When the (010) orthorhombic CrAs₂ surface (Cmc2₁) (17.0 Å film) is calculated with rSCAN, the work function Φ is 5.0 eV. We ran r2SCAN+D3(BJ) on a sheet of Ga2SnI6 (R3) (1 layer) and found that its harmonic mean of the directional hole effective masses is 1.836 m0. When tetragonal Mo₂WTiSi₈ (P4/mmm) is calculated with r2SCAN+SOC, the density of states within about 0.4 eV of the Fermi energy is 0.208 states/eV per atom. We ran PBEsol on the (010) orthorhombic CoNbP surface (Pnma) (3.6 Å film) and found that its γ_surf is 2.8 J m⁻². We ran PBEsol on orthorhombic RhGdSi (Pnma) and found that its ΔEf is -1.1 eV per atom. We ran r²SCAN on LaAg2O4 (C2/c) and found that its density of states within about 0.4 eV of the Fermi energy is 0.460 states/eV per atom. We ran PET-OMAD-S (machine-learned potential) on In2Al3P2As3 (C2) and found that its incompressibility is 67 GPa. When CaHfIrGa (F-43m) is calculated with r²SCAN, the incompressibility is 134 GPa. We ran rVV10 on monoclinic Sn₂HfS₄Se₂ (C2/m) and found that its ΔEf is -0.7 eV per atom. When a neutral O interstitial in SnSi7Ge8 (P3m1) (32-atom cell, from the pure elements) is calculated with MACE-MPA-0 (machine-learned potential), the E_form is -2.1 eV. We ran r²SCAN on orthorhombic Rh₂SrSiGe (Cmme) and found that its density of states within about 0.4 eV of the Fermi energy is 0.482 states/eV per atom. We ran PBEsol on Cs replacing Ba (CsBa) in rhombohedral TaLaBa₂O₆ (R3̄) (25% Cs) and found that its cell spin magnetic moment is 1 Bohr magnetons and its max. atomic spin moment ms is 0.123 Bohr magnetons. When NbMoAl2 (P4mm) is calculated with SevenNet-l3i5 (machine-learned potential), the incompressibility is 161 GPa. When a neutral vacant S site (VS) (site 4 of 10) in rhombohedral MoNbTa₃S₁₀ (R3m) (45-atom cell, from the pure elements) is calculated with rVV10, the E_form is 2.8 eV. We ran PBEsol on YNi3Si2 (P6/mmm) and found that its elastic stiffness coefficient c33 is 332.3 GPa, its elastic stiffness coefficient c44 is 94.67 GPa, its ν_VRH is 0.288, its longitudinal wave velocity of the polycrystalline aggregate is 6.497 km/s, its polycrystalline transverse sound velocity is 3.543 km/s and its Debye temperature ΘD from the average sound velocity is 493.5 K. When a neutral Rh vacancy (next to 4 Ni and 8 Rh) in Rh4Ni (I4/mmm) (25-atom cell, Rh-rich) is calculated with PBEsol, the E_form is 1.9 eV.